1. interstitial H near the interface of pseudomorphic In0.5Ga0.5As on InP(001), 3.1 Å into the In0.5Ga0.5As from interface 1, bonded to 1 As at charge +1, bonded to 1 Ga at charge -1: HSE06 (remark: one site in one model; a metastable level; its depth differs with its charge; this method missed its lab check) ε(0/-1) − E_VBM, In0.5Ga0.5As 0.47 eV, thermodynamic transition level (0/-1), energy below the conduction band edge of In0.5Ga0.5As 0.04 eV, ε(0/-1) − E_VBM, InP 0.93 eV, thermodynamic transition level (0/-1), energy below the conduction band edge of InP 0.39 eV
2. diamond-cubic germanium, complex of substitutional Al and substitutional In, N↑ − N↓ equivalent to 1 μB at q = -1 and 0 μB at q = -2: HISS + one-dimensional multiphonon theory with HSE06 coupling (remark: the pair isn't bound at some charges; such values missed their lab check badly, and real capture can be far faster) σ_n(T = 300 K) for direct multiphonon capture of an electron at a defect of charge -1 6.4e-18 cm²
3. sapphire (aluminum oxide), interstitial Ir atom, charge 0, spin 1/2, about C1 symmetry, nucleus: O with 4 Al at 1.90 to 2.00 Å and 1 Ir at 2.48 Å, 2.48 Å from the atom with the most spin: r²SCAN on HSE06 geometries (remark: this charge is never the stable one; the sign means little, as η is near 1) ¹⁷O quadrupole coupling constant -1.35 MHz
4. the gas-phase dissociative electron attachment e⁻ + La(NMe2)2(OH) → La(NMe2)(OH)⁻ + NMe2: PBE0-D3(BJ)//ωB97X-D3(BJ) (remark: not checked against measurements) thermochemical threshold E_th(0 K) 2.67 eV
5. α-cristobalite SiO2(101) with 4.9 F per nm², ligand transfer F* + SiHCl(CH3)2 → H* + SiFCl(CH3)2, which hands H to a top Si atom (originally bonded to 3 O and 1 F), 1.63 nm² cell: transition-state theory on ωB97M-V//r²SCAN+rVV10 (remark: r2SCAN+rVV10 missed its lab check on barriers) lg(r/s⁻¹) per free surface site at 150 °C, starting from the gas at a pressure of 1 Torr -17.5, lg(r/s⁻¹) per free surface site at 250 °C, starting from the gas at a pressure of 1 Torr -14.1, lg(r/s⁻¹) per free surface site at 350 °C, starting from the gas at a pressure of 1 Torr -11.7, lg(k/s⁻¹) at 150 °C, reactant already adsorbed -10.4, lg(k/s⁻¹) at 250 °C, reactant already adsorbed -6.2, lg(k/s⁻¹) at 350 °C, reactant already adsorbed -3.4
6. amorphous In-Zn-O with In:Zn = 1:3, O atom (bonded to 1 In and 3 Zn; 3.51 Å from the defect) at interstitial H (charge +1; as a hydroxyl; nearest metals Zn at 2.4 Å, Zn at 2.4 Å, Zn at 2.6 Å, Zn at 2.6 Å and In at 2.6 Å): r2SCAN (remark: such values missed their lab check; a learned potential made the glass) ¹⁷O C_Q 2.22 MHz, η (EFG) 0.40
7. Mo in Im-3m, ordered alloy with Ge on 1 of 16 Mo sites, neutral Mo15Ge cell of symmetry Pm-3m, in tension along [100], other stresses relaxed: r2SCAN volumetric strain at a tensile strain of 15% 4.7 %, volumetric strain at a tensile strain of 17.5% 4.3 %
8. dimerized Si0.5Ge0.5(100) (2×1) with one H adsorbed on every dimer atom, recoil ejection of SiH from the surface, kick 50° from the outward normal at a random open azimuth to the group SiH as a whole, which has 3 Si-Ge bonds to the surface and whose Si lies 1.47 Å below the highest atom, 1.22 nm² cell at 0 K, one trajectory after a recoil of 8.626 eV, the departing fragment being the kicked atoms with any ligands that hung on them, less any that have broken away: r²SCAN molecular dynamics backward pull on the departing fragment at 144.02 fs 0.16 eV/Å
9. wurtzite AlN in P63mc, W on Al's site, charge +2, 1 unpaired electron: HSE06 (remark: from a small supercell, whose images affect the defect strongly; the force constants are rough) W–N bond-stretching force constant (2 nearest N neighbours) 18.4 eV/Å², W–N stretching force constant for the 3rd nearest N atom 18.5 eV/Å², spring constant along the line from tungsten to the 4th closest nitrogen atom 15.6 eV/Å²
10. interstitial H atom in a symmetric Ru(0001)/amorphous HfO2/Ru(0001) structure, site 4.2 Å from the electrode's outer plane (interface 1, in a-HfO2), 10.5×10¹³ /cm²: LAK (remark: one site in one model; only its sign was checked against measurements) electron barrier shift (positive for an increase in effective work function) -0.33 eV
11. bare non-crystalline HfO2, C atom (in C2H5O; bonded to 3 H and C) of reacted EtOH (split into C2H5O (on Hf) and H (on O)), at a coverage of 0.84/nm²: r²SCAN ΔSCF on r²SCAN+rVV10 geometries (remark: not checked against measurements; one small patch, and a learned potential made the glass; other products may be lower) core-level C 1s binding-energy shift relative to C bonded to 3 H and C in gaseous EtOH -0.52 eV, initial-state part of the C 1s shift (relative to C bonded to 3 H and C in gaseous EtOH) 0.84 eV, final-state (screening) part of the C 1s shift (relative to C bonded to 3 H and C in gaseous EtOH) -1.36 eV
12. amorphous In-Ga-Zn oxide (In:Ga:Zn = 1:3:6), Ga atom (neighbours O at 1.82, 1.85, 1.85 and 1.95 Å; nearest metal In at 3.05 Å), defect-free, quenched sample 8: r²SCAN ΔSCF (remark: not checked against measurements; a learned potential made the glass) Ga 2p binding energy relative to the average for gallium in the defect-free film 0.18 eV
13. InGaZnO4, recoiling O atom, layered, Ga/Zn-ordered structure, axes b < a < c, bonded to 3 In and 1 Zn, 182-atom cell at 0 K, kicked about 3° off [-100], 30° from pointing at a bonded neighbour, on a line that passes 1.1 Å from the In atom 1.9 Å ahead: r²SCAN molecular dynamics peak displacement of the struck atom (11.9 eV recoil) 1.74 Å, peak displacement of the struck atom (14.3 eV recoil) 2.93 Å
14. molybdenite (molybdenum disulphide) in P63/mmc, complex of C incorporated on the S sublattice and a S-site vacancy, 2H polytype, at the measured lattice, charge -1, Cs but nearly C3v symmetry, local vibrational mode: the 3rd highest of 3: r2SCAN change in harmonic wavenumber when the defect's carbon-12 atom is replaced by carbon-13 -14.6 cm^-1
15. silicon oxycarbide (amorphous, 9 at% C, 0 at% H, model formula Si42C10O64), reaction Si-O + HBr → Si-Br + H-O of one molecule with one Si-O bond, one bond selected for low E_TS, r = 1.65 Å, θ(Si–O–Si) = 92°, nearest neighbors of attacked Si: 3 O and 1 C, of leaving O: 2 Si: r²SCAN on r²SCAN+rVV10 geometries (remark: not checked against measurements; the glass is a bond-switching model) energy of the pre-reaction complex relative to the gas-phase molecule and the bare glass -0.25 eV
16. Pd2Si in P-62m, Hf migration by the vacancy mechanism, on Pd's site, paired with a vacancy of Pd: RPBE on r²SCAN geometries (remark: not checked against measurements; activation energies built on it missed their lab check) migration barrier within the (001) plane 1.24 eV, upper limit on the migration energy for diffusion in all three dimensions 1.75 eV, energy of the highest solute–vacancy exchange transition state above the lowest-energy solute–vacancy pair 1.24 eV
17. reaction Al(CH3)(Cp)* → Al(Cp)* + CH3* on Al-terminated Ni2Al3(10-11): harmonic transition-state theory on RPBE//rev-vdW-DF2 (remark: the barrier may be too low, as DFT didn't follow the whole path) log10 of the forward rate constant in s⁻¹ at 200 °C 12.9, log10 of the forward rate constant in s⁻¹ at 300 °C 13.1, log10 of the forward rate constant in s⁻¹ at 400 °C 13.1, log10 of the reverse rate coefficient in s⁻¹ per surface site at 300 °C, for unit coverages of the reacting species 2.8
18. complexation equilibrium [Co(C5H7O2)(H2O)4]⁺ + C5H7O2⁻ ⇄ [Co(C5H7O2)2(H2O)2] + 2 H2O in water, ligand, in any protonation state: acetylacetonate: r²SCAN-D4/SMD//B3LYP-D4 with 12 explicit outer waters (remark: the same calculation in ωB97M-V/SMD missed its lab check; the method's mean absolute error on like measurements is 2.9 log units) common logarithm of the equilibrium binding constant at 25 °C 9.4
19. HfZrO4 in Pc, Ga on Hf's site next to Y on Hf's site, polar orthorhombic phase, Hf and Zr in alternate (001) planes, charge -1, spin 1/2, about C1 symmetry, nucleus: O with 1 Hf at 2.05 Å, 1 Ga at 2.10 Å, 1 Zr at 2.19 Å and 1 O at 2.33 Å, 2.33 Å from the atom with the most spin: HSE06 (remark: a lower, rearranged state exists) ¹⁷O Fermi contact term -52.6 MHz, electron–nuclear dipolar coupling constant T for ¹⁷O (A∥ = A_iso + 2T) -46.0 MHz, ¹⁷O quadrupole coupling constant -3.93 MHz, quadrupole asymmetry parameter 0.22, atomic spin population (Voronoi partitioning) 0.279 electrons, l = 0 projected spin population in the atom's PAW sphere 0.008 electrons
20. titanium disilicide (TiSi2) in Cmcm, freestanding (110) thin film (t = 0.8 nm), 14 atomic planes, both surfaces truncated at the Si plane 0.40 Å above the next Si plane: PBEsol on rescaled r²SCAN geometries (remark: not checked against measurements) formation energy per atom relative to the bulk compound at 0 K (chemical potential of excess atoms taken from silicon in the diamond structure) 0.421 eV per atom, excess energy per unit nominal surface area at 0 K with diamond-structure silicon as the reference for surplus atoms 1.92 J m⁻²
21. pentatitanium trisilicide (Ti5Si3) in P63/mcm, vacancy-mediated vanadium diffusion, substitutional on the Ti site, paired with V_Ti: PBEsol on r²SCAN geometries (remark: the same calculation in r2SCAN missed its lab check) diffusion activation energy at constant vacancy concentration 3.06 eV
22. intermediate in the aqueous oxidation of the Si-H bond of Si(OSiH3)(SiH3)2-H (a cluster model of silicon's native oxide) by peracetic acid with HF, 3 further explicit waters, etchant at 1 mol/L, its parts already together, multistep oxidation; at this point: adduct: ωB97M-V/SMD//B3LYP-D4 Wiberg bond order between the central Si and the leaving H 0.74, charge of the central Si in Knizia's intrinsic atomic orbital scheme 0.73 e, net atomic charge of the leaving H from IAO population analysis -0.26 e
23. an O vacancy with added NH near the interface of amorphous SiO2 on amorphous InGaZnO4, 0.7 Å into the amorphous InGaZnO4 from interface 2: TASK (remark: one site in one model; one charge is only metastable; the glass itself may hold the carrier; the passivant doesn't stay bonded at the defect; the same calculation in HSE06 missed its lab check) (+1/0) charge transition level above the VBM of amorphous InGaZnO4 -0.16 eV
24. gas-phase reaction TiH3Cl + H2 → TiH4 + HCl: PBE0-D3(BJ)//ωB97X-D3(BJ) (remark: the same calculation in ωB97M-V missed its lab check on transition metals' reaction enthalpies) reaction enthalpy ΔH_r (298 K) 202.9 kJ mol⁻¹
25. one Y atom on free-standing monolayer 1T-HfSe2 with two Se vacancies, one in each face and as close as they can be, where it lands: r²SCAN+rVV10 (remark: the spin state depends on the k-mesh) Hirshfeld moment on Y 0.23 μB, total spin magnetic moment 1 μB
26. layered hexagonal phase of GaN with an indium cation fraction of 8.33%, constrained to stay flat, in-plane cell vectors of the wurtzite phase's (0001) plane scaled by +2% biaxial strain, one special quasi-random Ga44In4N48 cell: r²SCAN+rVV10 unit-cell volume per cation site 22.72 Å3, axial ratio c/a 1.499, average biaxial film stress σ_f (compressive negative) -8.3 GPa
27. Al2Ti in Cmmm, complex of an interstitial O atom and an Al-site vacancy, Al(4j) vacancy, axes chosen with b > a: r2SCAN defect relaxation volume (216-site supercell) 0.2 Å3, distance from the point-defect atom to the closest aluminum atom 1.93 Å, O–vacancy-centre distance 2.17 Å, QTAIM charge of the O defect atom -1.71 e
28. amorphous In-Zn-O with In:Zn = 1:5, Zn atom (bonded to 4 O; 3.07 Å from the defect) at interstitial H (charge -1; as H on metal; nearest metals Zn at 1.7 Å, Zn at 1.8 Å, Zn at 2.2 Å, Zn at 2.7 Å and Zn at 2.7 Å): r2SCAN (remark: not checked against measurements; a learned potential made the glass; usually not the lowest form at this charge; without the cell's charged background, about 0.2 eV higher per unit of positive charge; with the core hole its sign may differ) initial-state Zn 1s core-level binding energy shift relative to the Zn average in the defect-free film 0.05 eV, ΔE_B(Zn 1s, initial state) with respect to the same site in the defect-free cell -0.07 eV
29. a-InGaZnO (In:Ga:Zn = 3:1:1), O atom (bonded to 3 In; 2.94 Å from the defect) at interstitial H (charge -1; as H on metal; nearest metals Zn at 1.6 Å, In at 1.9 Å, In at 3.0 Å, In at 3.4 Å and In at 3.5 Å): r2SCAN (remark: not checked against measurements; a learned potential made the glass; usually not the lowest form at this charge; without the cell's charged background, about 0.2 eV higher per unit of positive charge; with the core hole its sign may differ) initial-state O 1s core-level binding energy shift relative to the O average in the defect-free film -0.29 eV, ΔE_B(O 1s, initial state) with respect to the same site in the defect-free cell 0.02 eV
30. niobium monocarbide (NbC) in Fm-3m, under (110)[1-10] shear, all other stress components relaxed: r2SCAN (remark: not checked against measurements; in r2SCAN an instability sets in before the peak) engineering shear strain at peak shear stress 21 %
31. amorphous In-Zn oxide (In:Zn = 2:1), O atom (bonded to 3 In and 1 Zn; to 4 In and 1 Zn without the defect; 3.09 Å from the defect) at interstitial H (charge -1; as H on metal; nearest metals In at 2.0 Å, In at 2.1 Å, In at 2.8 Å, In at 3.0 Å and Zn at 3.0 Å): r2SCAN (remark: such values missed their lab check; a learned potential made the glass; usually not the lowest form at this charge; includes a lasting rearrangement of the glass) ¹⁷O C_Q 1.13 MHz, η (EFG) 0.38
32. MgAl2O4 spinel in Fd-3m, Bi on Al's site: HSE06 (remark: a charge may not be stable) PL band width W(300 K) for electron capture by the +1 state 0.78 eV